Calculations on gaseous CI4 (name: tetraiodomethane) with ωB97M-V//ωB97X-D3(BJ) yield an I 5p weight in the excess-electron MO of the relaxed anion of 65 %, a C 2s weight in the excess-electron MO of the relaxed anion of 30 %, a fraction of the relaxed anion's excess-electron orbital outside the occupied free-atom shells of 4 % and a √⟨r²⟩ of the excess-electron orbital at the anion's equilibrium structure of 2.7 Å. Calculations on gaseous GaI2 (name: gallium diiodide) with ωB97M-V//ωB97X-D3(BJ) yield an I 5p weight in the excess-electron MO of the relaxed anion of 54 %, a Ga 4s weight in the excess-electron MO of the relaxed anion of 30 %, a Ga 4p weight in the excess-electron MO of the relaxed anion of 13 % and a √⟨r²⟩ of the excess-electron orbital at the anion's equilibrium structure of 2.5 Å.